DFT results

With DFT-PBEsol, we obtain for NbW4Mo5 (P4/mmm) (-1% uniaxial strain along [001]) an energy relative to the unstrained structure of 2.322 meV/atom and a uniaxial stress σ (positive in tension) of -4.554 GPa.